Computed values

We ran HSE06 on ZnBeSi₂N₄ (space group P2₁) and found that its calculated least direct gap is 6.04 eV, its density is 4.16 g/cm³ and its energy above competing phases is 43 meV/atom.
When RbCu3O2 (space group P-3m1) is calculated with r2SCAN+U, the calculated band gap is 1.89 eV.
We ran r2SCAN on LaInO₃ (011̄2) (space group R3̄) and found that its surface energy is 0.88 J/m².
When K₂N (space group Fmmm) is calculated with optB86b-vdW (remark: the magnetic order is undecided), the net magnetic moment is 0.15 μB per atom.
We ran r2SCAN on ScSe2 (space group Pnma) and found that its bulk modulus is 48 GPa.
When ZnAs (space group Pbca) (temperature: 300, bands: hse06, carriers: electrons, doping: 19) is calculated with phonons at Γ and the response to a field (r2SCAN), the static permittivity, as AMSET was given it is 23.0 and the polar phonon's effective energy is 20 meV.
We ran r2SCAN on HfAl₂ (space group Fd3̄m) and found that its volume is 17.1 Å³ per atom.
When Zn₂BeO₃ (space group Cmc2₁) (temperature: 300) is calculated with Boltzmann equation in r2SCAN, the mean lattice thermal conductivity in r2SCAN at 300 K is 20.2 W/(m K), the lattice thermal conductivity in its worst direction at 300 K by the Boltzmann equation in r2SCAN is 18.70 W/(m K), the ratio of the best direction's lattice thermal conductivity to the worst's at 300 K by the Boltzmann equation in r2SCAN is 1.15, the mean width of the phonons, as a share of their frequency, at 300 K by the Boltzmann equation in r2SCAN is 0.96 % and the share of the lattice thermal conductivity that is tunnelling between modes at 300 K by the Boltzmann equation in r2SCAN is 1.12 %.